Computed values

Calculations on the C-O interstitial pair in Cu (space group Fm-3m) (supercell size: 108 sites) with PBEsol on rescaled r2SCAN geometries (remark: not checked against measurements; may not be converged with the k-mesh; only an order of magnitude, with no vibrational entropy) yield a log₁₀ K_pair at 100 °C (dilute-limit equilibrium ratio of pair concentration to the product of isolated-solute concentrations, all per host atom) of 2.2 and a log₁₀ K_pair at 400 °C (dilute-limit equilibrium ratio of pair concentration to the product of isolated-solute concentrations, all per host atom) of 1.8.